Computed values

hafnon (HfSiO4), substitutional Sc impurity at the Hf site (ScHf), net spin 1 μB at charge 0 and 0 μB at charge -1 by DD-r2SCAN (remark: the same atoms are lower as another defect; such values missed their lab check) → effective phonon energy at charge 0, 0/-1 configuration coordinate 33 meV, energy released on relaxing charge state -1 from the equilibrium geometry of charge state 0 to its own 1.61 eV, Huang–Rhys factor in charge state -1, starting from the geometry of charge state 0 39, effective phonon energy at charge -1, 0/-1 configuration coordinate 37 meV, spectral width of the emission at T = 0 K (e⁻ capture, initial q = 0) 0.65 eV
rhombohedral LaAlO3, substitutional Sr impurity at the La site (SrLa), net spin 1 μB at charge 0 and 0 μB at charge -1 by HISS (remark: such values missed their lab check) → effective phonon energy at charge 0, 0/-1 configuration coordinate 28 meV, energy released on relaxing charge state -1 from the equilibrium geometry of charge state 0 to its own 1.30 eV, Huang–Rhys factor in charge state -1, starting from the geometry of charge state 0 36, effective phonon energy at charge -1, 0/-1 configuration coordinate 31 meV, spectral width of the emission at T = 0 K (e⁻ capture, initial q = 0) 0.56 eV
rutile SnO2, substitutional Zn impurity at the Sn site (ZnSn), net spin 1 μB at charge -1 and 0 μB at charge -2 by DFT (r2SCAN) (remark: such values missed their lab check) → effective phonon energy at charge -1, -1/-2 configuration coordinate 37 meV, energy released on relaxing charge state -2 from the equilibrium geometry of charge state -1 to its own 0.53 eV, Huang–Rhys factor in charge state -2, starting from the geometry of charge state -1 9.2, effective phonon energy at charge -2, -1/-2 configuration coordinate 44 meV, spectral width of the emission at T = 0 K (e⁻ capture, initial q = -1) 0.44 eV
GaAs, vacancy–O defect pair (VAs–OAs), net spin 1 μB at charge +1 and 0 μB at charge 0, in a metastable form at charge +1 by hybrid DFT (HSE06) (remark: one charge is never the lowest (negative U); one vibration describes it poorly; such values missed their lab check) → effective phonon energy at charge +1, +1/0 configuration coordinate 8 meV, Huang–Rhys factor in charge state 0, starting from the geometry of charge state +1 33, effective phonon energy at charge 0, +1/0 configuration coordinate 11 meV
low quartz (SiO2), Mg–F defect pair (MgSi–FO), net spin 0 μB at charge +1 and 1 μB at charge 0 by hybrid DFT (HSE06) (remark: it has rearranged away from the named sites; one vibration describes it poorly; such values missed their lab check) → effective phonon energy at charge +1, +1/0 configuration coordinate 51 meV, Huang–Rhys factor in charge state 0, starting from the geometry of charge state +1 200, effective phonon energy at charge 0, +1/0 configuration coordinate 27 meV
alpha-Al2O3, substitutional Cu impurity at the Al site (CuAl), net spin 1 μB at charge +1 and 2 μB at charge 0 by hybrid DFT (HSE06) (remark: such values missed their lab check) → effective phonon energy at charge +1, +1/0 configuration coordinate 60 meV, energy released on relaxing charge state 0 from the equilibrium geometry of charge state +1 to its own 0.95 eV, Huang–Rhys factor in charge state 0, starting from the geometry of charge state +1 12, effective phonon energy at charge 0, +1/0 configuration coordinate 65 meV, spectral width of the emission at T = 0 K (e⁻ capture, initial q = +1) 0.68 eV
ZnSe, substitutional As impurity at the Se site (AsSe), net spin 0 μB at charge +1 and 1 μB at charge 0 by DD-r2SCAN (remark: one vibration describes it poorly; such values missed their lab check) → effective phonon energy at charge +1, +1/0 configuration coordinate 18 meV, Huang–Rhys factor in charge state 0, starting from the geometry of charge state +1 130, effective phonon energy at charge 0, +1/0 configuration coordinate 18 meV